Computed values

At the r2SCAN-D4//ωB97X-D3(BJ) level, dissociative ionization of gas-phase GeFI2 by electron impact to give GeI2⁺ + F + 2e⁻ (remark: not checked against measurements) shows a thermodynamic threshold (T = 0 K) of 12.41 eV.

According to CCSD(T)//ωB97X-D3(BJ), the MoClBr2 + Br⁻ channel of DEA to gaseous MoClBr3 (remark: not checked against measurements; some of this molecule's thresholds have a large triples correction) has a thermodynamic threshold (T = 0 K) of -0.47 eV.

At the r2SCAN-D4//ωB97X-D3(BJ) level, the gas-phase dissociative electron attachment e⁻ + ZnMe(CH2tBu) → Zn(CH2tBu) + CH3⁻ (remark: not checked against measurements) shows a thermodynamic threshold (T = 0 K) of 3.01 eV.

At the PBE0-D3(BJ)//ωB97X-D3(BJ) level, the gas-phase ion-pair formation e⁻ + (COF)2 → FCO⁺ + FCO⁻ (much stretched) + e⁻ (parent molecule: oxalyl fluoride) (remark: not checked against measurements) shows a thermodynamic threshold (T = 0 K) of 10.98 eV.